{"formula": "Na2HgNiF6", "sg": "P21/c", "xc": "r²SCAN+U", "ΔHf [eV/atom]": -2.36}
{"formula": "Sc4Ti2In3N3", "sg": "C2/c", "xc": "DFT-r2SCAN", "ΔHf [eV/atom]": -1.30}
{"formula": "lead mercury chloride Pb₂HgCl₄", "sg": "C2/m, no. 12", "xc": "r²SCAN+rVV10", "ΔHf [eV/atom]": -1.12}
{"formula": "intermetallic Sc₃Mg₄Al", "sg": "Immm, no. 71", "xc": "DFT-r2SCAN", "ΔHf [eV/atom]": -0.14}
{"formula": "gadolinium silicide Gd₅Si₃", "sg": "P6₃/mcm, no. 193", "xc": "DFT-r2SCAN", "ΔHf [eV/atom]": -0.73}
{"formula": "silver manganese chloride AgMnCl₄", "sg": "C2/c, no. 15", "xc": "r²SCAN+U+rVV10", "ΔHf [eV/atom]": -1.03}
{"formula": "C₁₀H₁₄CuO₄", "sg": "P2₁/c, no. 14", "xc": "r²SCAN+rVV10", "ΔHf [eV/atom]": -0.34}
{"formula": "scandium platinum germanide Sc₂PtGe₂", "sg": "C2/m, no. 12", "xc": "DFT-r2SCAN", "ΔHf [eV/atom]": -1.02}